With PBEsol, we obtain for Ga_Al (site 1 of 3) in CuAl5 intermetallic (P4/mmm) (1 in 20) a substitution energy E_sub of 0.03 eV.